{"formula": "Sn₄InMg₃", "sg": "P4/mmm, no. 123", "xc": "r2SCAN meta-GGA", "ε_2 at 0.5 eV excluding the intraband (Drude) term": 104, "ε_2 at 0.75 eV excluding the intraband (Drude) term": 50, "ε_2 at 1 eV excluding the intraband (Drude) term": 34, "ε_2 at 1.25 eV excluding the intraband (Drude) term": 39, "ε_2 at 1.5 eV excluding the intraband (Drude) term": 29, "ε_2 at 2 eV excluding the intraband (Drude) term": 22}
{"formula": "Si₂TeSe₃", "sg": "Cm, no. 8", "xc": "HSE06 hybrid DFT", "theoretical VBM–CBM gap [eV]": 2.0}
{"formula": "Fr₂S₂", "sg": "Immm, no. 71", "xc": "r²SCAN+rVV10", "electron effective mass along c [m₀]": 0.47, "electron effective mass along a [m₀]": 0.50, "electron m* (∥ b) [m₀]": 0.65}
{"formula": "Au₂IrSc₄", "sg": "R3̄m, no. 166", "case": "193Ir Mössbauer spectroscopy", "xc": "r2SCAN meta-GGA", "chemical isomer shift of Ir relative to iridium metal [mm/s]": 1.61}
{"formula": "C16H12O2S2", "sg": "P21/c", "xc": "r²SCAN+rVV10", "mean Bader atomic volume of carbon [Å3]": 10.0, "mean Bader atomic volume of hydrogen [Å3]": 6.6, "mean Bader atomic volume of oxygen [Å3]": 14.1, "mean Bader atomic volume of sulfur [Å3]": 27.6}
{"formula": "GaPtBa₂O₆", "sg": "R3̄m, no. 166", "xc": "r2SCAN meta-GGA", "density of states at the Fermi level [per eV per atom]": 0.40}
{"formula": "IrAgCl₆", "sg": "C2, no. 5", "xc": "r²SCAN+rVV10 shifted to the HSE06 gap", "long-wavelength refractive index": 3.80, "high-frequency dielectric constant ε_∞": 14.4, "n at 589 nm": 1.92, "Δn(λ → ∞)": 1.091, "Δn at 589 nm": 0.542, "E_onset (direct absorption, α = 1/μm) [eV]": 0.93}
{"formula": "ZrTa2Ru2", "sg": "Cmcm", "xc": "r2SCAN meta-GGA", "worst-axis ρ_0λ [×10⁻¹⁶ Ω m²]": 44.1}